Calculated properties

mBJ gives Ca3SeC3 (space group P-6m2) (-2.25% uniaxial strain along [0001]) a calculated band-gap energy of 2.0 eV.
optPBE-vdW predicts that Pt2SnPdSe8 (space group P-1) has a volume of 23 Å3/atom.
PET-OMat-S (machine-learned potential) gives BaIn2P2 (space group R-3m) a wavenumber of the lowest-lying optical phonon at the Brillouin zone centre (negative if imaginary) of 57.26 cm^-1.
HSE06 hybrid DFT predicts that Hf4Au4InGa3 (space group P-43m) (P = 1 GPa) has a calculated E_g^dir of 0.753 eV.
r2SCAN meta-GGA predicts that La2AsSb (space group P4/mmm) has a ΔH_f of -1.6 eV atom⁻¹.
PET-OMat-S (machine-learned potential) gives Mg3BiI3 (space group Pm) a volume of 42 Å3/atom.
HSE06 hybrid DFT predicts that TiTaCr4 (space group F-43m) (+1% biaxial strain in the (110) plane) has a volume of 13 Å3/atom.
r2SCAN+SOC predicts that Li3YAs2 (space group P-3m1) has a harmonic mean of the directional hole effective masses of 0.275 m_0.
r2SCAN+D3(BJ) gives PoTe3Se8 (space group P2/m) a ΔH_f of 0.0 eV atom⁻¹.
r2SCAN meta-GGA predicts that CdAu2Ag6Zn3 (space group C2/m) has a ΔH_f of -0.1 eV atom⁻¹.
DD-PBE0 predicts that Sr3GeO5 (space group P-43m) has a calculated E_g^dir of 5.093 eV.
r2SCAN0 gives BSi2As (space group I-42d) (P = 3 GPa) a calculated E_g^dir of 1.353 eV.
PET-MAD-S 1.6 (machine-learned potential) predicts that Ru2Al3 (space group I4/mmm) has a volume of 14 Å3/atom.
GLLB-SC gives YSH (space group P63/mmc) (+1% biaxial strain in the (11-20) plane) a calculated band-gap energy of 3.9 eV.
WC predicts that Hf3Zr (space group Pm-3m) has a calculated band-gap energy of 0.0 eV.
GGA-PBEsol gives magnesium dioxide (MgO2) (space group Pa-3) a total (electronic + ionic) dielectric constant of 7.